{"formula": "TiAl7", "sg": "Fm-3m", "case": "neutral Al-on-Ti antisite, 32-atom cell", "xc": "LDA", "average DOS within approximately ±0.4 eV of the Fermi level [states/eV per atom]": 0.541}
{"formula": "antiperovskite Ni3InN", "case": "P_N defect, 25% P doping", "xc": "r²SCAN-L", "average DOS within approximately ±0.4 eV of the Fermi level [states/eV per atom]": 0.450}
{"formula": "YbHg2", "sg": "P6/mmm", "xc": "PBEsol", "frequency of the lowest Γ-point optical mode (negative values denote imaginary frequencies) [cm-1]": 46.43}
{"formula": "Ti3Ru2", "sg": "P4/mmm", "xc": "r²SCAN+rVV10", "ΔHf [eV atom⁻¹]": -0.67}
{"formula": "AgNCO", "sg": "R-3", "case": "In substituting for Ag, 1 in 6", "xc": "vdW-DF-cx", "remark": "doubtful: it includes the strain energy of another functional's geometry", "ΔE_sub [eV]": 0.09}
{"formula": "Nb3Mo3AgAl", "sg": "R3", "case": "Nb_Mo× defect, supercell size: 32 atoms, reference: pure elements", "xc": "r2SCAN", "formation energy [eV]": -0.03}
{"formula": "FeRhNi2(1 0 0) slab", "sg": "I4/mmm", "case": "3.6 Å slab", "xc": "r2SCAN", "computed band gap [eV]": 0.00}
{"formula": "SrGeF6", "sg": "Fm-3m", "case": "(110) surface, 11.9 Å film", "xc": "r²SCAN+SOC", "computed lowest direct bandgap [eV]": 5.802}